First-principles data

compound	space group	system	functional	remark	result
La₃O₄Cl	P4/mmm, tetragonal	-	DFT-HSE06	-	calculated bandgap 3.93 eV
PdPtSn₂S₈	P-1, triclinic	-	PET-OMAD-S+D3(BJ) (machine-learned potential)	-	heat of formation -0.52 eV per atom
YInGa2N4	I-4	-	MS2	-	directionally averaged hole effective mass (harmonic mean) 1.303 mₑ
HfWSe₄	C2/m, monoclinic	-	r²SCAN+rVV10	without LO-TO splitting	highest Γ-point phonon frequency 250 cm-1
Mg2V3O8	P63mc	-	HISS	-	net magnetic moment μ 0.23 μ_B/atom
WMoPtNi	Pmmm, orthorhombic	-	DFT (LDA)	-	D(E) averaged from about 0.2 eV below to about 0.2 eV above EF 0.869 states/eV per atom; average Fermi velocity 3.542 10⁵ m/s
YRhNiB₂C	I-4m2, tetragonal	-	SevenNet-l3i5 (machine-learned potential)	-	Voigt–Reuss–Hill shear modulus 45.26 GPa; Young's modulus E in the Hill approximation 125.6 GPa; elastic tensor component C11 232.9 GPa; elastic tensor component C12 148.7 GPa; elastic tensor component C13 165.0 GPa; elastic tensor component C33 271.0 GPa
Cd2HgSeTe2	Cm	+3.38% shear strain between [001] and [010]	Stillinger-Weber (force field)	-	E_strained − E_unstrained 2.755 meV atom⁻¹; τ 0.817 GPa
Zr₃PtRh₂Zn₃	P-62m, hexagonal	-	DFT-HSE06	doubtful: it includes the strain energy of another functional's geometry	heat of formation -0.80 eV per atom
Cs3NaW2O8	P-3m1	-	DFT-PBEsol	-	heat of formation -2.22 eV per atom
RbLaIn₂Cl₆	R3, rhombohedral	+1.6% (10-10) biaxial strain	DFT-PBEsol	-	volume 35.5 A^3/atom
LaZnGe₃	I-4m2, tetragonal	-	DFT (LDA)	-	heat of formation -0.29 eV per atom
Au₂CrO₂	P-3m1, trigonal	+0.5% (0001) biaxial strain	WC	doubtful: the k-mesh, or the interpolation on it, may be too coarse	net magnetic moment μ 0.54 μ_B/atom
Pb₂AlNbO₆	I4/m, tetragonal	-	DFT-r2SCAN	-	minimum optical phonon frequency ω_min at the Γ point (imaginary modes negative) 24.37 cm-1
ordered Hf₀.₅Ti₀.₅Sn₂	I422, tetragonal	-	DFT-PBEsol	doubtful: two programs disagree under PBEsol	highest Γ-point phonon frequency of the simulation cell 261.5 cm-1
Nb₂TaTiSi₂	Immm, orthorhombic	-	HSE03	-	volume 16.1 A^3/atom
MgHfN₂	R-3m, rhombohedral	-	WC	-	volume 11.2 A^3/atom
La₂LuY₃Bi₆	C2/m, monoclinic	-	DFT-r2SCAN	-	heat of formation -1.15 eV per atom
LiSr₂CuO₄	P4/mmm, tetragonal	-	DFT-PBEsol	-	elastic tensor component C33 185.2 GPa; elastic tensor component C44 50.01 GPa; polycrystalline Poisson's ratio ν (Hill average) 0.264; longitudinal sound speed in the polycrystalline material 5.988 km/s; vt (polycrystal) 3.391 km/s; Debye characteristic temperature from elastic data 477.9 K
TiTaN	P4/mmm, tetragonal	-	SCAN+rVV10	-	heat of formation -1.27 eV per atom
Zn₃STeSe	Cc, monoclinic	-	evGW0@r²SCAN	-	calculated bandgap 2.73 eV
Pb₄Hg₂Se₄TeS	Cm, monoclinic	-	DFT-HSE06	-	calculated bandgap 0.59 eV
Y4AsSbBi2	P2/m	on the lattice of Sc4AsSbBi2	TM	-	D(E) averaged from about 0.2 eV below to about 0.2 eV above EF 0.158 states/eV per atom
ordered Mg₀.₇₅Cd₀.₂₅Te	P-43m, cubic	pressurized to 4 GPa	DFT-r2SCAN	-	lattice parameter a 6.300 Å; crystal density 4.620 g/cm³; mean nearest-neighbour distance 2.721 Å; minimum distance from Te to its nearest neighbors 2.714 Å; distance from Te to its farthest first-shell neighbor 2.770 Å; volume change -8.276 %
Te₂As₂S	R-3m, rhombohedral	pressurized to 2 GPa	GW (G0W0@HSE06)	-	calculated direct band gap 0.710 eV
MgTiTeO₆	P312, trigonal	-	r²SCAN+D3(BJ)	-	calculated bandgap 2.92 eV
ZrNi₂P₂	I4/mmm, tetragonal	+0.5% (100) biaxial strain	DFT-HSE06	-	D(E) averaged from about 0.2 eV below to about 0.2 eV above EF 0.180 states/eV per atom; E_strained − E_unstrained 0.725 meV atom⁻¹; mean in-plane stress (negative in compression) 1.836 GPa
Mg4Se3Te	R3m	-	PET-OMat-S (machine-learned potential)	-	compression modulus 41 GPa
In₄AlSb₃P₂	Cm, monoclinic	-	DFT-r2SCAN	-	volume 29.9 A^3/atom
Ta₂VAlN₂	P4/nmm, tetragonal	-	DFT-PBEsol	-	minimum optical phonon frequency ω_min at the Γ point (imaginary modes negative) 61.97 cm-1; phonon-induced electrical resistivity parallel to the basal plane at room temperature 31.22 μΩ cm; phonon-limited resistivity along the c axis at room temperature 231.0 μΩ cm; total EPC strength λ 0.994; mean free path of electrons at room temperature 3.420 nm
CsK₂YNb₂O₈	P-3m1, trigonal	-	DFT-PBEsol	doubtful: the cell and its end members may not have kept one structure	excess enthalpy over a mechanical mixture of P-3m1 K₃YNb₂O₈ and P-3m1 Cs₃YNb₂O₈ -12.65 meV atom⁻¹
Al₂Si₂SO₅	Cm, monoclinic	-	HISS	-	calculated bandgap 6.45 eV